Al12 Co1 Mn1 (Amm2, no. 38)
functional: r2SCAN meta-GGA
volume per atom: 14.8 Å3/atom

Al1 Cu1 Sc1 (P-62m, no. 189)
functional: r2SCAN meta-GGA
imaginary part of the interband dielectric function at 0.5 eV: 24
imaginary part of the interband dielectric function at 0.75 eV: 59
imaginary part of the interband dielectric function at 1 eV: 40
imaginary part of the interband dielectric function at 1.25 eV: 36
imaginary part of the interband dielectric function at 1.5 eV: 27
imaginary part of the interband dielectric function at 2 eV: 18

K3Ba2UO6 (C2/m)
functional: r2SCAN+U shifted to the HSE06 gap
refractive index in the long-wavelength limit: 1.82
ion-clamped dielectric constant: 3.31
real part of the complex refractive index at 589 nm: 1.85
double refraction at long wavelengths: 0.061
birefringence Δn at 589 nm: 0.067
Abbe value: 34

C1 In2 La4 (I4₁/amd, no. 141)
functional: r2SCAN meta-GGA
absorption cross section per unit volume of a small sphere in water from 400 to 700 nm: 18 μm²/μm³
absorption cross section per unit volume of a small sphere in water from 700 to 1350 nm: 4.2 μm²/μm³

Ca1 S2 Y1 (P4/mmm, no. 123)
functional: r2SCAN meta-GGA
CIELAB lightness L*: 55
a*: 36
CIELAB yellow-blue coordinate b*: 57
chroma (C*ab): 68

MgCoCl₄·8H₂O (P-1, no. 2)
functional: r2SCAN+U+rVV10
effective hole mass along a direction 18 degrees from the crystallographic b axis: 16 m0
hole effective mass along a direction 12° from [10−1]: 37 m0

Ca2 Ge3 Ir4 Ni1 (P-4m2, no. 115)
functional: r2SCAN meta-GGA
formation energy per atom: -0.60 eV atom⁻¹

Ni2 Sc3 Sn4 (C2/m, no. 12)
functional: r2SCAN meta-GGA
absorption cross section per unit volume of a small sphere in water from 400 to 700 nm: 12 μm²/μm³
absorption cross section per unit volume of a small sphere in water from 700 to 1350 nm: 5.7 μm²/μm³

Na2VOF5 (P1)
functional: HSE06 hybrid DFT
theoretical Eg^dir: 4.97 eV
theoretical band gap including spin-orbit coupling: 4.96 eV

Rb5TaTl2As4 (Pnma)
functional: r2SCAN+rVV10
b-axis hole effective mass: 1.4 m0
hole effective mass along a: 3.8 m0
effective mass of holes in the c direction: 23 m0

Cu1 Rh1 Se4 (P2/m, no. 10)
functional: r2SCAN meta-GGA
elastic constant C44: 34.9 GPa
elastic constant C55: 24.3 GPa
elastic constant C66: 39.2 GPa
elastic constant C15: 6.3 GPa
elastic constant C25: -12.2 GPa
elastic constant C35: -6.4 GPa

As1 N3 Zr4 (P6₃/mmc, no. 194)
functional: r2SCAN meta-GGA
orbital-resolved DOS at EF for Zr 4d (eV⁻¹ per Zr atom): 0.29
orbital-resolved DOS at EF for As 4s (eV⁻¹ per As atom): 0.009
orbital-resolved DOS at EF for As 4p (eV⁻¹ per As atom): 0.085
orbital-resolved DOS at EF for N 2p (eV⁻¹ per N atom): 0.055